Calculated properties

Ru(10-11) with one Ru atom 4.4 Å below the surface replaced by Ag was studied in r2SCAN+rVV10 on rescaled rev-vdW-DF2 geometries (remark: the same calculation in rev-vdW-DF2 missed its lab check on pure metals), where its substitution energy (Ag taken from solid Ag, Ru returned to solid Ru) equals 1.85 eV. Ru substituting for one Si atom at a depth of 3.4 Å in Si/Ti-terminated TiSi(210) (axes b < c < a) was studied in r2SCAN+rVV10 on rescaled rev-vdW-DF2 geometries (remark: the same calculation in rev-vdW-DF2 missed its lab check on pure metals), where its substitution energy (Ru taken from solid Ru, Si returned to solid Si) equals 1.43 eV and its segregation energy (from the like site 5.0 Å deep, negative if this site is favored) equals -0.14 eV. substitutional Ni at the Si site 3.8 Å below the Co/Si-terminated CoSi$_{2}$(110) surface was studied in BEEF-vdW on rescaled rev-vdW-DF2 geometries (remark: the same calculation in rev-vdW-DF2 missed its lab check on pure metals), where its substitution energy (Ni taken from ferromagnetic solid Ni, Si returned to solid Si) equals 0.93 eV. Ag in place of one Si atom 4.6 Å below the Si/Ti-terminated C54-TiSi2(131) surface (axes a < b < c) was studied in rev-vdW-DF2 (remark: this method missed its lab check on pure metals), where its substitution energy (Ag taken from solid Ag, Si returned to solid Si) equals 2.22 eV. Within r2SCAN+rVV10 on rescaled rev-vdW-DF2 geometries, H_W in the outermost atomic layer of W(100) (H sits at the side of the vacancy, whose formation is included) (remark: the same calculation in rev-vdW-DF2 missed its lab check on pure metals; metastable, as the impurity lies lower away from the site) is found to have a substitution energy (H taken from gaseous ½ H2, W returned to solid W) of -0.12 eV and a segregation energy (from the like site 4.6 Å deep, negative if this site is favored) of -3.75 eV. Within r2SCAN meta-GGA, Zr on Ti's site in amorphous Ti47N33O20 (mean over sites) (remark: not checked against measurements; a learned potential made the glass) is found to have a substitution energy (against bulk Zr and bulk Ti) of 0.25 eV. Within RPBE on rescaled rev-vdW-DF2 geometries, Rh(110) with one Rh atom 4.0 Å below the surface replaced by H (H sits at the side of the vacancy, whose formation is included) (remark: the same calculation in rev-vdW-DF2 missed its lab check on pure metals) is found to have a substitution energy (H taken from gaseous ½ H2, Rh returned to solid Rh) of 1.53 eV and a segregation energy (from the like site 5.2 Å deep, negative if this site is favored) of -0.01 eV. H substituting for one Ir atom 4.6 Å beneath the stepped Ir(211) surface (H sits at the side of the vacancy, whose formation is included) was studied in r2SCAN+rVV10 on rescaled rev-vdW-DF2 geometries (remark: the same calculation in rev-vdW-DF2 missed its lab check on pure metals), where its substitution energy (H taken from gaseous ½ H2, Ir returned to solid Ir) equals 1.94 eV. Within r2SCAN+rVV10 on rescaled rev-vdW-DF2 geometries, H substituted for one N atom in the top plane of the N-terminated ε-TaN(10-11) surface (H sits at the side of the vacancy, whose formation is included) (remark: the same calculation in rev-vdW-DF2 missed its lab check on pure metals) is found to have a substitution energy (H taken from gaseous ½ H2, N returned to gaseous NH3 minus 3/2 H2) of 1.50 eV and a segregation energy (from the like site 4.8 Å deep, negative if this site is favored) of -1.60 eV. Ge substituting for one Si atom at a depth of 2.6 Å in Si/Ti-terminated Ti$_{5}$Si$_{3}$(0001) was studied in RPBE on rescaled rev-vdW-DF2 geometries (remark: the same calculation in rev-vdW-DF2 missed its lab check on pure metals), where its substitution energy (Ge taken from solid Ge, Si returned to solid Si) equals 0.25 eV.